## S substituting for Co at the coincidence interface of CoAl(110) with Si-terminated 3C-SiC(111), substituting on the most compressed Co site, one solute atom per 0.90 nm², matched at 8:11 surface cells, rotated by 12.4°, SiC strained by 3.1% and -3.3%
r2SCAN results
remark: not checked against measurements; an idealized interface, with no sites tried inside the SiC; the host has moments that may be an artifact; the interface was relaxed in a higher electronic state
bulk-to-segregation-site energy difference for the solute, substitutional in bulk CoAl as reference (negative = exothermic segregation): -0.78 eV